crystal; space group; case; functional; remark; result
tetragonal Sc3Co2Zn; #123; -; DFT-PBEsol; -; magnetic moment 0.05 μB per atom
cubic Ba2AlTaO6; #225; +1% strain applied along the [001] axis; PET-OMAD-S+D3(BJ) (machine-learned potential); -; "energy relative to the unstrained cell 0.755 meV/atom; uniaxial stress, positive in tension 1.932 GPa"
tetragonal Ni2GaSi; #123; -; DFT-HSE06; -; theoretical band gap 0.00 eV
tetragonal Au2CuZn; #123; -; MACE-MPA-0 (machine-learned potential); doubtful: it relaxed to a cell whose proportions differ from the given one's by over 8%; "elastic constant C11 123.9 GPa; elastic constant C12 128.6 GPa; elastic constant C13 123.1 GPa; elastic constant C33 137.0 GPa; elastic constant C44 50.00 GPa"
tetragonal Na2BaP2; #139; -; DFT-HSE06; -; theoretical band gap 0.69 eV
PdAg2Br6; P-31m; -; WC; -; "shear modulus (Hill average) 9.51 GPa; Young's modulus (Hill average) 26.95 GPa; elastic constant C11 65.18 GPa; elastic constant C12 43.91 GPa; elastic constant C13 49.18 GPa; elastic constant C33 70.64 GPa"
La3In2; Immm; -1.2% biaxial strain in the (010) plane; DFT-r2SCAN; without LO-TO splitting; highest zone-center phonon 150 cm⁻¹
tetragonal Ta2WV; #123; -; rMS-RPBEl; -; "density of states within about 0.2 eV of the Fermi level 1.226 states/eV per atom; mean Fermi velocity 4.855 10⁵ m/s"